Computed values

We ran rVV10 on monoclinic Ta2HfSnS8 [P2/m, No. 10] and found that its E_form is -1.08 eV per atom.